{"compound": "Na5LiF6", "space_group": "P-3m1, no. 164", "system": "neutral V_{F} (site 2 of 3), 36-atom supercell, referenced to the pure elements", "method": "PBE", "remark": "doubtful", "defect formation energy [eV]": 6.47}
{"compound": "As3P", "space_group": "R-3m, no. 166", "system": "Si_{P}, 1 out of 8", "method": "PBEsol", "calculated gap between the highest occupied and lowest unoccupied levels [eV]": 0.000}
{"compound": "ordered Hg0.6Zn0.4Te", "space_group": "Imm2, no. 44", "method": "PBE", "E_form [eV/atom]": -0.27}
{"compound": "Cd2Zn3S3Se2", "space_group": "R3m", "method": "PBE", "harmonic average of the effective mass of holes over crystal directions [m_0]": 0.329}
{"compound": "Si3GeSn2", "space_group": "P3m1, no. 156", "method": "MACE-MPA-0 (machine-learned potential)", "volume per atom [Å³/atom]": 25.6}
{"compound": "GaAlP2", "space_group": "P-4m2", "system": "neutral P vacancy, 32-atom cell, from the pure elements", "method": "SevenNet-l3i5+D3(BJ) (machine-learned potential)", "defect formation energy [eV]": 3.41}
{"compound": "GeSi5", "space_group": "Imm2, no. 44", "system": "Ga_{Ge}, 1 out of 5", "method": "LDA", "remark": "doubtful: the k-points may have missed a band edge, or a crossing of bands", "calculated largest Eg near the Fermi energy [eV]": 0.470, "calculated gap between the highest occupied and lowest unoccupied levels [eV]": 0.000}
{"compound": "wolframite-type ScTaO4", "space_group": "P2/c", "method": "r²SCAN", "volume per atom [Å³/atom]": 11.6}
{"compound": "Bi2Sb2SeSTe4", "system": "2D sheet", "method": "PBEsol", "calculated energy gap [eV]": 0.67}
{"compound": "SrGa2Se4", "space_group": "Cccm", "system": "neutral Ga vacancy, 28-atom cell, from the pure elements", "method": "PET-OMat-S (machine-learned potential)", "defect formation energy [eV]": 3.39}
{"compound": "ordered Si0.5Sn0.5", "space_group": "P3m1, no. 156", "method": "PBE", "a [angstrom]": 4.278, "lattice parameter c [angstrom]": 7.045}
{"compound": "n = 3 Ruddlesden–Popper Sr4Ti3O10", "system": "N_{O} (site 1 of 4), with 5% nitrogen", "method": "PBEsol", "a [angstrom]": 3.903, "lattice parameter c [angstrom]": 27.98, "avg. dopant–NN distance (2 neighbors) [angstrom]": 1.949, "relative variation of the volume per atom [%]": 0.614}
{"compound": "IrPt", "system": "(010)-cut slab, ~8 Å thick", "method": "PBE", "calculated energy gap [eV]": 0.00}
{"compound": "purple plague (AuAl2)", "space_group": "Fm-3m", "system": "neutral Al vacancy, 24-atom cell", "method": "PBEsol", "N(E) within ~0.4 eV of EF [states/eV per atom]": 0.346}
{"compound": "InGa3Al2N6", "space_group": "P3m1, no. 156", "system": "neutral V_{N} (site 1 of 6), 36-atom host supercell", "method": "PBEsol", "mean outward relaxation of the nearest neighbours around the defect [angstrom]": -0.101, "max. displacement of host atoms [angstrom]": 0.186}
{"compound": "zinc-blende Si0.5Ge0.5", "method": "PBE+SOC", "remark": "doubtful: the k-points may have missed a band edge, or a crossing of bands", "calculated largest Eg near the Fermi energy [eV]": 0.545, "calculated gap between the highest occupied and lowest unoccupied levels [eV]": 0.545, "observed": "Si0.5Ge0.5 (alloy, amorphous): optical gap 1.45 eV (film, hydrogenated a-Si,Ge:H, about 50 at.% Ge, glow discharge, Tauc plot)"}
{"compound": "In3AlGa2Se6", "space_group": "Cm, no. 8", "method": "r²SCAN+rVV10", "remark": "doubtful: it relaxed to a cell whose proportions differ from the given one's by over 8%", "calculated energy gap [eV]": 1.42}
{"compound": "B2NP", "space_group": "R3m", "system": "(11-20) surface, 7.3 Å film", "method": "HSE06", "calculated minimum direct band gap [eV]": 1.825}
{"compound": "RuPt2NiAl4", "space_group": "Pmmm, no. 47", "method": "PBE", "E_form [eV/atom]": -0.84}
{"compound": "InGaSSe", "space_group": "R3m, no. 160", "system": "2D sheet, 4 monolayers", "method": "HSE06@PBE", "calculated minimum direct band gap [eV]": 1.086}
{"compound": "cubic Rb2GeF6", "method": "PBE", "total (electronic + ionic) dielectric constant": 6.1}
{"compound": "ZrSiC2", "space_group": "P3m1", "system": "neutral C vacancy (site 3 of 6), 36-atom cell", "method": "PBE", "remark": "doubtful: the moment doesn't fit the electron count, so bands are partly filled on this k-mesh", "net spin magnetization integrated over the cell [μB]": 0.875, "highest spin magnetic moment among all atomic sites [μB]": 0.046}
{"compound": "(010) TiNbCN surface", "space_group": "C2/m, no. 12", "system": "4.6 Å thick film", "method": "PBEsol", "N(E) within ~0.2 eV of EF [states/eV per atom]": 0.461}
{"compound": "Be2YNbSi2", "space_group": "P-3m1, no. 164", "system": "neutral Si_{Nb}, (0001) biaxial strain ε = +2% (indexed on the ordered crystal's axes), 24 atoms per cell", "method": "PBEsol", "mean outward relaxation of the nearest neighbours around the defect [angstrom]": -0.020, "max. displacement of host atoms [angstrom]": 0.051}